DFT results

crystal & symmetry & system & method & remark & result \\
\hline
SrZn2Ag3 & P6/mmm & - & optB88-vdW & doubtful: it includes the strain energy of another functional's geometry & energy of formation -0.24 eV per atom \\
MgHf2Au3 & #123 & - & r²SCAN & - & lowest optical phonon at the zone centre (negative if imaginary) 49.87 cm⁻¹ \\
TiTa2Mo & #225 & - & BEEF-vdW & without LO-TO splitting & top optical phonon 228 cm⁻¹ \\
MnHgCl2 & #12 & - & PBEsol & - & bulk modulus 12 GPa \\
Ca2SnTe3 & #71 & [010] axis strained uniaxially by -2% & r²SCAN & - & lowest optical phonon at the zone centre (negative if imaginary) 44.90 cm⁻¹; mean electronic relative permittivity 11.14; long-wavelength refractive index (mean over directions) 3.338 \\
AgCuFe2O4 & #187 & - & PBEsol & - & net moment 0.26 μB per atom \\
palladium diselenide & #14 & pressurized to 2 GPa & PBEsol & - & lowest optical phonon at the zone centre (negative if imaginary) 54.63 cm⁻¹ \\
InGaAlAs3 & #186 & - & r²SCAN & - & volume 24.7 Å³ per atom \\
Hf5Au & #123 & - & optB88-vdW & - & density of states within about 0.2 eV of the Fermi level 1.063 states/eV per atom \\
TaIr4Al5 & #123 & - & MACE-MPA-0 (machine-learned potential) & - & elastic constant C44 129.9 GPa; Poisson's ratio (Hill average) 0.316; longitudinal speed of sound in a polycrystal 5.396 km/s; transverse speed of sound in a polycrystal 2.799 km/s; elastic Debye temperature 385.3 K \\
MgGd3O & #221 & - & r²SCAN & not the ground state; without LO-TO splitting & top optical phonon 299 cm⁻¹ \\
AlB3P2Sb2 & #35 & - & PET-OMAD-S (machine-learned potential) & without LO-TO splitting & top optical phonon 622 cm⁻¹ \\
V3Mo3Pd2 & #155 & - & HSE06 & - & calculated band gap 0.00 eV \\
Rb2NaInCl4 & P2/m & on the lattice of Rb2NaInBr4 & HSE06+BSE & - & binding energy of the lowest direct exciton 0.934 eV; energy of the lowest bright exciton 3.348 eV; refractive index at 589 nm with excitons 1.965 \\
HfPbSe3Te & #156 & - & SCAN+rVV10 & - & density of states within about 0.2 eV of the Fermi level 0.181 states/eV per atom \\
Li2PbSnS2Se2 & C2 & - & TPSS & - & mean electron mass 0.45 electron masses \\
As5P3 & #1 & - & LDA & doubtful: it relaxed to a cell whose proportions differ from the given one's by over 8% & volume 19.8 Å³ per atom \\
SrCaPdGa & #38 & - & r²SCAN & - & lattice constant a 4.339 Å; lattice constant b 4.451 Å; lattice constant c 11.46 Å; density 4.559 g/cm³; mean distance to the nearest neighbour 2.842 Å \\
sodium tribromide & #2 & - & B1WC & - & calculated smallest direct gap 2.733 eV \\
ruthenium aluminide & #123 & - & PBEsol+DMFT & - & largest lasting moment of a d shell in the paramagnet 0.145 μB; largest instantaneous moment of a d shell 1.410 μB; mass enhancement of the quasiparticles 1.210 \\
BaAg2Si2 & #139 & in the BaAg2Ge2 lattice & rev-vdW-DF2 & - & lowest optical phonon at the zone centre (negative if imaginary) 61.19 cm⁻¹ \\
Cs3SO4F & #215 & - & HSE06 & without LO-TO splitting & top optical phonon 1109 cm⁻¹ \\
MgHg3ZnTe5 & #160 & - & HSE06 & - & calculated smallest direct gap 0.570 eV \\
CdSnSe2 & #123 & in the PbSnSe2 lattice & SCAN & - & density of states within about 0.2 eV of the Fermi level 0.167 states/eV per atom; mean Fermi velocity 6.931 10⁵ m/s \\